Q: What does HSE06 on r²SCAN geometries give for an O atom (bonded to 1 In, 1 Ga and 1 Zn; 3.34 Å from the defect) at interstitial H (charge -1; as H on metal; nearest metals In at 1.8 Å, In at 2.1 Å, Zn at 2.9 Å, In at 3.4 Å and In at 3.5 Å) in low-density non-crystalline InGaZnO4 (mass density 5.53 g/cm³) (remark: such values missed their lab check; a learned potential made the glass; usually not the lowest form at this charge)?
A: The nuclear quadrupole coupling constant C_Q of ¹⁷O is 5.49 MHz.

Task: estimate the r²SCAN result for an O atom (bonded to 3 In; 3.50 Å from the defect) at interstitial H (charge +1; as a hydroxyl; nearest metals In at 2.7 Å, In at 2.7 Å, In at 2.7 Å, In at 2.8 Å and In at 2.9 Å) in non-crystalline In2O3 (remark: such values missed their lab check; a learned potential made the glass).
Answer: nuclear quadrupole coupling constant C_Q of ¹⁷O 3.39 MHz and ηQ 0.77

Task: estimate the LAK on r²SCAN geometries result for an O atom (bonded to 1 Ga and 3 Zn; 3.53 Å from the defect) at interstitial H (charge -1; as a hydroxyl; nearest metals Zn at 2.5 Å, Ga at 2.6 Å, Zn at 2.6 Å, Zn at 2.6 Å and Zn at 2.6 Å) in amorphous Ga-Zn mixed oxide with a molar Ga-to-Zn ratio of 1:1 (remark: such values missed their lab check; a learned potential made the glass; it may ionize in a larger cell; metals trap two of the electrons, and in HSE06 such forms are almost never as stable as charge +1; includes a lasting rearrangement of the glass).
Answer: nuclear quadrupole coupling constant C_Q of ¹⁷O 3.20 MHz

Task: estimate the r²SCAN result for an O atom (bonded to 2 Ga and 1 Zn; 2.86 Å from the defect) at an O vacancy (charge +2; the missing O was bonded to 1 Ga and 3 Zn; nearest metals Ga at 2.1 Å, Zn at 2.2 Å, Zn at 2.4 Å, Zn at 3.1 Å and Zn at 3.1 Å) in amorphous Ga-Zn oxide (Ga:Zn = 1:2) (remark: such values missed their lab check; a learned potential made the glass).
Answer: nuclear quadrupole coupling constant C_Q of ¹⁷O 5.61 MHz and ηQ 0.79

Q: What does LAK on r²SCAN geometries give for an O atom (bonded to 4 In at 2.09 to 2.26 Å) in a-InGaZnO (In:Ga:Zn = 5:1:3) (non-defective cell, melt-quench realization 1) (remark: such values missed their lab check; a learned potential made the glass)?
A: The nuclear quadrupole coupling constant C_Q of ¹⁷O is -2.06 MHz.

Q: What does LAK on r²SCAN geometries give for an O atom (bonded to 3 Ga; 2.61 Å from the defect) at an O vacancy holding one H (charge -1; as H on metal; the missing O was bonded to 3 Ga; nearest metals Ga at 1.1 Å, Ga at 1.6 Å, Ga at 2.5 Å, Ga at 3.1 Å and Ga at 3.4 Å) in amorphous Ga2O3 (remark: such values missed their lab check; a learned potential made the glass; metals trap two of the electrons, and in HSE06 such forms are almost never as stable as charge +1)?
A: The nuclear quadrupole coupling constant C_Q of ¹⁷O is 5.24 MHz.

Task: estimate the LAK on r²SCAN geometries result for an O atom (bonded to 3 In and 1 Ga; 2.86 Å from the defect) at an O vacancy holding one H (charge -1; as H on metal; the missing O was bonded to 2 In and 1 Ga; nearest metals Ga at 1.5 Å, In at 2.0 Å, In at 2.4 Å, Ga at 3.0 Å and Ga at 3.4 Å) in amorphous In-Ga mixed oxide with a molar In-to-Ga ratio of 1:2 (remark: such values missed their lab check; a learned potential made the glass; metals trap two of the electrons, and in HSE06 such forms are almost never as stable as charge +1).
Answer: nuclear quadrupole coupling constant C_Q of ¹⁷O 1.79 MHz

Q: What does r²SCAN give for an O atom (bonded to 4 In; 3.64 Å from the defect) at interstitial H (charge -1; as H on metal; nearest metals Zn at 1.7 Å, In at 2.3 Å, In at 2.4 Å, In at 2.5 Å and In at 3.0 Å) in amorphous In-Ga-Zn oxide (In:Ga:Zn = 4:1:1) (remark: such values missed their lab check; a learned potential made the glass; usually not the lowest form at this charge; includes a lasting rearrangement of the glass)?
A: The nuclear quadrupole coupling constant C_Q of ¹⁷O is 3.14 MHz and the ηQ is 0.84.

Q: What does HSE06 on r²SCAN geometries give for an O atom (bonded to 3 In; 3.22 Å from the defect) at an O vacancy (charge +2; the missing O was bonded to 2 In and 1 Zn; nearest metals In at 2.5 Å, In at 2.5 Å, Zn at 2.6 Å, Ga at 2.7 Å and Ga at 3.4 Å) in a-InGaZnO (In:Ga:Zn = 2:1:1) (remark: such values missed their lab check; a learned potential made the glass)?
A: The nuclear quadrupole coupling constant C_Q of ¹⁷O is 5.90 MHz.

Q: What does HSE06 on r²SCAN geometries give for an O atom (bonded to 4 Zn; 3.75 Å from the defect) at an O vacancy (charge +2; the missing O was bonded to 2 Ga and 2 Zn; nearest metals Zn at 2.4 Å, Ga at 2.4 Å, Zn at 2.5 Å, Ga at 3.0 Å and Zn at 3.1 Å) in a-InGaZnO (In:Ga:Zn = 1:3:6) (remark: such values missed their lab check; a learned potential made the glass)?
A: The nuclear quadrupole coupling constant C_Q of ¹⁷O is 2.44 MHz.

Task: estimate the LAK on r²SCAN geometries result for an O atom (neighbours Ga at 1.91 Å (which has 4 O), Ga at 1.96 Å (5 O), Zn at 1.96 Å (5 O), Zn at 2.23 Å (3 O); 3.18 Å from the defect) at interstitial H (charge -1; as H on metal; nearest metals Zn at 1.6 Å, In at 2.0 Å, In at 3.3 Å, Ga at 3.4 Å and In at 3.6 Å) in a-InGaZnO (In:Ga:Zn = 2:2:1) (remark: such values missed their lab check; a learned potential made the glass; usually not the lowest form at this charge; includes a lasting rearrangement of the glass).
Answer: nuclear quadrupole coupling constant C_Q of ¹⁷O 1.59 MHz and ηQ 0.68

Task: estimate the r²SCAN result for an O atom (bonded to 2 Ga and 1 Zn at 1.84 to 2.03 Å) in a-InGaZnO (In:Ga:Zn = 4:2:3) (non-defective cell, melt-quench realization 5) (remark: such values missed their lab check; a learned potential made the glass).
Answer: nuclear quadrupole coupling constant C_Q of ¹⁷O 3.47 MHz and ηQ 0.44